Calculated properties

Cr at an interstitial site (Cr$_\text{i}$) in cubic diamond (C) (ground-state configuration along the migration path) was studied in r2SCAN (remark: a rival form or path lies close; this method missed its lab check), where its lowest principal elastic dipole moment at charge 0 (positive sign: defect expands the lattice) equals 23.2 eV, its middle principal value of the elastic dipole tensor P$_{ij}$ at q = 0 (positive = expands the crystal) equals 43.2 eV and its highest principal component of the elastic dipole tensor, P$_{max}$ (charge state 0, positive for expansion of the host) equals 80.2 eV. SiBr$_{4}$ on Si(100)-(2×1) where every dimer carries one OH on one atom and one H on the other, the OH always on the same side of the row (adsorbed without dissociation, 0.85/nm²) was studied in r2SCAN+rVV10 in VASP (remark: not checked against measurements), where its adsorption energy, defined as E(adsorbate/surface) − E(surface) − E(free adsorbate) equals -0.47 eV. Within ωB97M-V/SMD//B3LYP-D4 with 12 explicit outer waters, the aqueous equilibrium [WO4]²⁻ + H3PO4 + H2O ⇌ [WO2(HPO4)(OH)2(H2O)]²⁻ (ligand, in any protonation state: phosphate) (remark: not checked against measurements, and ωB97M-V/SMD's mean absolute error on binding constants is 1.8 log units) is found to have a logarithm of the equilibrium constant (log_10 K) at 25 °C of 6.8 and a standard-state reaction Gibbs free energy (25 °C) of -38.9 kJ/mol. Within rev-vdW-DF2//r2SCAN+rVV10, the reaction Ge2H6(g) → GeH3* + GeH3* (dissociative adsorption; GeH3 goes to the Ge atom and GeH3 to the Si atom) at the two atoms of one dimer (bare Ge and bare Si) on H-terminated Ge(001)-(2×1) except at the reaction site (slab model with a 2.56 nm² lateral cell) (remark: r2SCAN+rVV10 missed its lab check on barriers) is found to have an E$_{a}$ (relative to the adsorbed state) of 0.80 eV, an E$_{TS}$ − E(separated reactants) of 0.26 eV and an overall barrier height, largest energy difference between any state and a later, higher one of 0.80 eV. Within ωB97M-V//PBE0-D3(BJ), the gas-phase reaction Ta(OtBu)5 + HF → TaF(OtBu)4 + tBuOH (remark: not checked against measurements) is found to have a ΔrH(298 K) of -51.5 kJ/mol, a reaction free energy at 298 K and 1 bar of -72 kJ/mol, a reaction free energy at 500 K and 1 bar of -87 kJ/mol and a reaction free energy at 700 K and 1 bar of -101 kJ/mol. Within r2SCAN on r2SCAN+rVV10 geometries, a surface O atom (bonded to H and Si, and to Ga of the adsorbate; donating an H bond to O; 0.1 Å below the adsorbate-free surface's top heavy atom) beside the adsorbed product of the step Ga-O-H* + Hf(NMe2)4 → Ga-O-Hf(NMe2)3* + HNMe2 (earlier: GaMe3 binds at O-H and loses Me as CH4, then H2O replaces the grafted group's Me with OH, releasing CH4 (twice)) on hydroxylated α-cristobalite SiO$_{2}$(101) (single silanols, 4.9 OH/nm²) (adsorption density 0.61 nm⁻²) (remark: the product may have lower forms) is found to have a ground-state q$_{Bader}$(O) of -1.47 e and a final-state Bader charge of O, including the core-hole charge of -0.92 e. Within r2SCAN-D4//ωB97X-D3(BJ), gaseous MgO (name: magnesium monoxide) (remark: not checked against measurements; not a one-electron transition, so may not be a spectrum's first strong band) is found to have a vertical electron affinity of 1.76 eV. gaseous Zr(NMe2)4(CO) was studied in PBE0-D3(BJ), where its dipole moment of the molecule, μ equals 0.45 D, its highest occupied molecular orbital eigenvalue, ε$_{HOMO}$ equals -5.53 eV, its calculated E$_{LUMO}$ − E$_{HOMO}$ equals 4.55 eV, its zero-point vibrational correction equals 870.2 kJ/mol, its S°_298 equals 676 J/(mol K) and its harmonic wavenumber of the most intense infrared absorption equals 2960 cm⁻¹. Within rev-vdW-DF2, acac adsorbed on Ru(0001) (acac: acetylacetonate) (remark: this method missed its lab check) is found to have a formation energy relative to CH$_{4}$(g), H$_{2}$O(g) and H$_{2}$(g) of 3.55 eV. O-substituted N site in an a-HfO$_{2}$ stack with TiN(111) electrodes on both sides and 5.2 more O per square nanometre (in the electrode, 3.6 Å from interface 1, coordinated by 6 Ti, 8.6×10¹³ cm⁻²) was studied in LAK (remark: one site in one model; only its sign was checked against measurements), where its Δφ$_{bn}$ (positive if EWF rises) equals -0.01 eV. Within r2SCAN, an O atom (bonded to 3 Ga; 3.20 Å from the defect) at an O vacancy (charge 0; the missing O was bonded to 2 In and 1 Zn; nearest metals In at 1.8 Å, In at 1.9 Å, Zn at 2.0 Å, Ga at 3.0 Å and Zn at 3.4 Å) in a-InGaZnO$_{4}$ obtained at a quenching rate of 3 K ps⁻¹ (remark: not checked against measurements; a learned potential made the glass; with the core hole its sign may differ) is found to have an initial-state ΔBE(O 1s) vs. the O mean in the defect-free film of 1.24 eV and a change in the atom's initial-state O 1s binding energy on introducing the defect of 0.25 eV. Within HSE06 (partly with r2SCAN force constants) + T-matrix and Boltzmann transport, Fe substituting for In (Fe$_\text{In}$) in bixbyite In$_{2}$O$_{3}$ in #206 (S6-symmetric In site, charge +2, 3 unpaired electrons, no free-carrier scattering, 1e20 defects/cm³, 300 K, relaxation-time approximation) (remark: the same calculation in r2SCAN missed its lab check on dopants that give free carriers; the defect's scattering is probably a little low; leaves out scattering by the defect's spin or reorientation; the change in the bonds probably reaches beyond the atoms calculated) is found to have a frequency below which phonons carry 50% of the heat of 1.4 THz and a phonon MFP at 50% thermal conductivity accumulation of 120 nm.